formula; space group; case; method; remark; metastable charge-state transition level (0/−1) referenced to the VBM [eV]; metastable charge-state transition level (0/−1) under the CBM [eV]
rhombohedral LaAlO3; R-3c; Sr on La's site next to a vacancy of Al; hybrid DFT (HSE06); "the host may rearrange around Sr_La–v_Al(0); a level of Sr_La–v_Al may be missing"; 1.50; 3.96